m-hafnium(IV) oxide, Ba–Mg defect pair (Ba_Hf–Mg_Hf)
functional: hybrid DFT (HSE06)
remark: the host may rearrange around Ba_Hf–Mg_Hf(0)
metastable transition level above valence band (0/-1): 1.43 eV
metastable transition level below conduction band (0/-1): 4.26 eV

ordered Hf₀.₅Zr₀.₅O₂ [No. 7], Ta–vacancy defect pair (Ta_Hf–V_Hf), ordered alloy
functional: DFT (r2SCAN)
remark: Ta_Hf–v_Hf(-4) may not be converged
transition level above valence band (-3/-4): 4.55 eV

Sn₇Ti₃O₂₀ [No. 65], Ti monovacancy (V_Ti), Wyckoff position 2a at (0, 0, 0), chemical potentials most favourable to the defect
functional: r²SCAN with HSE06 band edges
remark: further charges may be stable
formation energy with Fermi level in mid gap: 7.91 eV

ordered In₀.₅Al₀.₅P [No. 115], Mg on the In site (Mg_In), growth conditions giving the lowest defect formation energy
functional: r²SCAN with HSE06 band edges
formation energy with Fermi level in mid gap: 0.31 eV

ζ-Fe2N-type tungsten hemicarbide, dilute-limit Ir incorporation
functional: DFT (r2SCAN)
remark: it replaces W
heat of solution at saturation: 1.88 eV
change of volume: -0.3 Å³ per solute atom

RhTbO₃(1 0 0) [No. 62], outermost layer 2 O, subsurface Tb, from the bulk band edges
functional: hybrid DFT (HSE06)
remark: 4f levels left out
ionization energy: 5.65 eV

barium tetrapolyphosphate(1 0 -1) [No. 2], outermost layer Ba, subsurface Ba and O, from the bulk band edges
functional: hybrid DFT (HSE06)
electron affinity: -0.70 eV

SnZnMgF₆(10-10) [No. 149], outermost layer a half-occupied layer of SnF₂, subsurface Zn, from the bulk band edges
functional: DFT (r2SCAN)
electron affinity: 2.22 eV